InKTe$_{2}$ in I4/mcm, #140, neutral antisite potassium on the indium sublattice (KIn), supercell size: 32 atoms | PBE+D4 (remark: doubtful: the moment doesn't fit the electron count, so bands are partly filled on this k-mesh) | calculated max. energy gap near E$_{F}$: 1.167 eV | calculated electronic gap between occupied and empty levels: 0.000 eV